Simulation summary

clean InP(110), surface P atom (bonded to 3 In, and to C of the adsorbate; 0.3 Å below the adsorbate-free surface's top heavy atom) beside reacted InMe3 (split into C2H6In (on In and P) and CH3 (on P)), adsorbed at a surface density of 0.68 × 10¹⁴ per cm² by r²SCAN ΔSCF on r²SCAN+rVV10 geometries (remark: its lab check passed, but had no case like this; other products may be lower) => P 2p3/2 BE (vs. E_vac of the adsorbate-free surface, one-point calibration to experiment) 133.87 eV, EB(P 2p3/2) − EB(substrate P 2p3/2) 0.55 eV, initial-state contribution to the P 2p3/2 core-level shift relative to the substrate peak 0.18 eV, screening component of the substrate-referenced phosphorus 2p3/2 binding-energy shift 0.37 eV
SiO₂ on (001) silicon, added P atom (bonded to 4 Si at 2.33 to 2.36 Å; 3.7 Å into the Si from the interface) at P on Si's site with added H (charge +2; 2.7 Å into the Si from the interface) in a stack by HSE06 ΔSCF (remark: atoms' shifts narrowly missed their lab check; one small model of the interface) => P 2p3/2 peak position in binding energy (zero at the Si VBM, one-point experimental calibration) 130.52 eV
clean Ir(111) surface, P atom (bonded to 3 Cl, and to Ir of the surface) of intact adsorbed PCl3, adsorbed at a surface density of 0.98 × 10¹⁴ per cm² by r²SCAN ΔSCF on r²SCAN+rVV10 geometries (remark: its lab check passed, but had no case like this; at best metastable, as a reacted form is lower) => BE(P 2p3/2) relative to the Fermi edge with single-line experimental calibration 132.41 eV